Simulation summary

| formula | symmetry | system | functional | remark | result |
|---|---|---|---|---|---|
| bare (0001) surface of θ-TaN ending in an Ta layer | - | ordered monolayer of the phosphonic acid C4H11O3P (R-PO(OH)2 → RPO3H* + ½ H2, R = butyl), 4.48 molecules/nm², 1 per cell | BEEF-vdW on rev-vdW-DF2 geometries | not checked against measurements; the uncoated surface has a lower, rebuilt form | grafting energy per molecule from the vapour onto the ungrafted surface (favourable when negative) -2.84 eV |
| EtCpH adsorbed on Al-terminated Ni2Al3(10-11) | - | EtCpH: 1-ethylcyclopentadiene | rev-vdW-DF2 | this method missed its lab check | adsorbate binding energy (negative = attractive) -1.99 eV; formation energy referenced to gas-phase CH4 and H2 5.11 eV |
| one adsorbed H atom on an Al(100) substrate | - | - | transition-state theory on PBEsol with r2SCAN+rVV10's prefactor | the same calculation in r2SCAN+rVV10 missed its lab check on barriers | hopping rate per path in the easiest direction at 25 °C 1.2e+10 s⁻¹; hopping rate per path in the easiest direction at 100 °C 5.8e+10 s⁻¹; hopping rate per path in the easiest direction at 250 °C 3.8e+11 s⁻¹; hopping rate per path in the easiest direction at 400 °C 1.1e+12 s⁻¹ |
| polar orthorhombic zirconia | - | substitutional Mg on the Zr site | hybrid DFT (HSE06) | this charge state isn't settled | shortest Mg–O separation, defect charge +1 1.99 Å; Δr(Mg) from the lattice site, q = +1 0.33 Å |
| bixbyite yttrium oxide | - | O interstitial, net spin moment: 1 μB for charge -1, 0 μB for charge -2 | HISS | one charge is never the lowest (negative U); such values missed their lab check | Franck–Condon shift dFC in charge state -1, from the geometry of charge state -2 1.52 eV; dimensionless Huang–Rhys coupling constant S for the defect relaxing in charge state -1 from its charge -2 geometry 42; effective phonon frequency ħΩ for charge state -1 in the -1/-2 configuration coordinate diagram 32 meV; Franck–Condon shift dFC in charge state -2, from the geometry of charge state -1 1.75 eV; dimensionless Huang–Rhys coupling constant S for the defect relaxing in charge state -2 from its charge -1 geometry 45; effective phonon frequency ħΩ for charge state -2 in the -1/-2 configuration coordinate diagram 35 meV |
| a-Si2N2O slab carrying 1.7 NH2, 3.4 OH and 3.4 NH per nm² of surface | - | etch step (*O)Si(OH)3 + H2O(g) → *OH + Si(OH)4(g) (H2O breaking the last Si-O back bond, with a neighbouring group of the surface as the proton's relay; once the site has reacted with 2 H2O), initial coordination shell of the reacting Si: 4 O at 1.62, 1.62, 1.63 and 1.63 Å, scissile bond 1.62 Å, supercell area 1.18 nm² | transition-state theory on RPBE//r2SCAN+rVV10 | r2SCAN+rVV10 missed its lab check on barriers; its edge-sharing tetrahedra may be unusually reactive; one patch of a glass that a learned potential made; one site of one small amorphous model; the surface is metastable, as it has a lower form | log10(r/s⁻¹) for barrier crossing per vacant site from the gas at 1 Torr and 25 °C -17.1; log10(r/s⁻¹) for barrier crossing per vacant site from the gas at 1 Torr and 250 °C -8.8; log10(r/s⁻¹) for barrier crossing per vacant site from the gas at 1 Torr and 600 °C -4.3 |
| ZrC | Fm-3m | Co on Zr's site | PBEsol on r2SCAN geometries | not checked against measurements | defect formation energy of dissolved Co, chemical potentials fixed by bulk Co and bulk Zr 5.70 eV |
| layer of atomic O on the Si-terminated tetragonal MoSi2(112) surface | - | 9.7 O atoms per nm² | rev-vdW-DF2 | this method missed its lab check on pure metals; the layer reconstructs the surface, and other reconstructions may be lower; metastable, as a structure with another adatom moved lies lower | E_ads per O atom vs. gas-phase H2O − H2, negative when exothermic -1.25 eV |